| formula | system | functional | remark | log10 of the uptake rate on Ru(0001) over that on SiOCH (150 °C) |
|---|---|---|---|---|
| bare Ru(0001) versus methylated amorphous SiO2 (SiOCH model) with 2.8 Si-CH3 per nm² and 1.4 OH per nm² | initial uptake of RuO4 after the inhibitor C6H6 (100 Pa; a layer with a one-molecule gap in each cell wherever it stays), precursor partial pressure 10 Pa | transition-state theory on optB88-vdW//r²SCAN+rVV10 (no better than guessing on published processes) | r2SCAN+rVV10 missed its lab check on sticking probabilities; first steps on ideal surfaces, not a film's selectivity; one patch of a glass that a learned potential made; the slab may have a lower form; this approach missed its lab check on selectivity; uptake on Ru(0001) may be too high; uptake on SiOCH may be too low | 12.0 |